AuSbN$_2$ (I-42d) by r2SCAN meta-GGA => density 9.26 g/cm³, energy above competing phases 915 meV/atom, cohesive energy 3.00 eV/atom, states at Fermi level 0.17 per eV per atom
Ca5Ni2Sb (I4/mcm) by r2SCAN meta-GGA => volume 27 Å³/atom
Mg$_{11}$Zn$_{24}$BeO$_{36}$ (Fmm2) by r2SCANh => volume 12 Å³/atom
AgPd$_3$S$_4$ (Pm-3n) by r2SCAN meta-GGA => density 6.42 g/cm³, energy above competing phases 119 meV/atom, cohesive energy 3.62 eV/atom, states at Fermi level 0.56 per eV per atom
HgAs2O6 (P-31m) by r2SCAN meta-GGA => energy to give off O2 2.39 eV per molecule, mass that the first step gives off as O2 5.4 %
UCo$_3$ (R-3m) by r2SCAN meta-GGA => formation energy -0.1 eV/atom
Ba$_8$Pt$_5$ (Amm2) by r2SCAN+rVV10 => volume 34 Å³/atom
Rh$_3$Te$_4$ (C2/m) by r2SCAN+rVV10 => elongation of the equilibrium shape 1.16, flatness of the equilibrium shape 1.31, share of the equilibrium shape on its main form of face 36 %, mean surface energy of the equilibrium shape 0.71 J/m², formation energy of a 5 nm particle -0.303 eV per atom, sphericity of the equilibrium shape 0.89
CuAl$_7$Ti$_8$N$_{16}$ (P-1), (031) slab by DFT (PBEsol) => work function 3.1 eV
Ta$_3$O$_8$ (Pmma) by r2SCAN meta-GGA (remark: the magnetic order is undecided) => largest atomic moment 0.22 μB, magnetisation 0.08 T, size of the spin polarisation at Fermi level 87 %, lead of parallel spins over the best other order 2 meV per magnetic atom
AlAsO3 (R-3) by HSE06 hybrid DFT => calculated band gap 5.2 eV
Zr$_2$TiN$_2$ (C2/m), (201) slab by r2SCAN+rVV10 => surface energy 2.2 J/m2